monoclinic ordered Cd0.5Zn0.5ClBr in Cm, (100) in-plane biaxial strain of +3%, no out-of-plane cell relaxation; PBE+D3(BJ); E_strained − E_unstrained 9.867 meV per atom; avg. in-plane stress (+ = tension) 2.192 GPa
hexagonal AsI2KSr2 in P-6m2; PET-OMAD-S (machine-learned potential); single-crystal elastic constant C44 14.54 GPa
BiGe2Sb3Te8, freestanding sheet, biaxially strained in plane by +1.5%; PBE0@PBE; theoretical lowest direct bandgap 1.341 eV
tetragonal Al2InNP2 in I-4m2; DFT-PBE; heat of formation -0.46 eV per atom
monoclinic Cd2O7V2 in C2/m, (001) biaxial strain, ε = -3.6%; DFT-PBE; E_strained − E_unstrained 10.39 meV per atom; avg. in-plane stress (+ = tension) -3.080 GPa
monoclinic ordered Hf0.5Zr0.25Ti0.25Si in Pm, (010) biaxial strain, ε = +0.8%; TPSS; density of states N(E) averaged over approximately EF ± 0.2 eV 0.271 states/eV per atom
tetragonal Cu2PdZr in P4/mmm; EAM (force field); G_VRH 34.46 GPa; isotropic Young's modulus in the Voigt–Reuss–Hill (VRH) scheme 95.58 GPa; single-crystal elastic constant C11 212.0 GPa; single-crystal elastic constant C12 71.52 GPa; single-crystal elastic constant C13 137.1 GPa; single-crystal elastic constant C33 151.4 GPa
PtS2Se2Sn, freestanding sheet, biaxially strained in plane by -1.2%; GLLB-SC; hole eff. mass (directional harmonic avg.) 0.435 m_0